CsCl-type HgMn (No. 221); revTPSS (remark: doubtful: it includes the strain energy of another functional's geometry); formation energy 0.18 eV/atom; vs lab value: formation enthalpy -1 kcal/mol
Pb5SeTe4 (I4/mmm); DFT-r2SCAN (remark: doubtful: it includes the strain energy of another functional's geometry); formation energy -0.53 eV/atom
AgLiCl2 (No. 156); DFT-PBE; formation energy -1.16 eV/atom
SiGe (No. 6); DFT-PBEsol (remark: doubtful: it includes the strain energy of another functional's geometry); formation energy 0.03 eV/atom
Mn6GaAgN2 (Fm-3m); PET-OMat-S (machine-learned potential); formation energy -0.22 eV/atom
MnGeO2 (No. 12); rev-vdW-DF2; formation energy -1.18 eV/atom
CsCl-type CoSi (Pm-3m); DFT-PBEsol; formation energy -0.50 eV/atom; vs lab value: CoSi (FeSi type, P213): formation enthalpy -24 kcal/mol
NbTaCN (No. 8); PET-OMAD-S (machine-learned potential); formation energy -0.85 eV/atom
AlGaIn2O6 (No. 8); DFT-PBE; formation energy -1.90 eV/atom
AlGaIn4As6 (No. 156); DFT-PBEsol; formation energy -0.23 eV/atom
Ni2Pd4Fe3Si3 (No. 164); MACE-MPA-0 (machine-learned potential); formation energy -0.25 eV/atom
Ga4NPAs2 (No. 25); SevenNet-0 (machine-learned potential) (remark: doubtful: it includes the strain energy of another functional's geometry); formation energy 0.17 eV/atom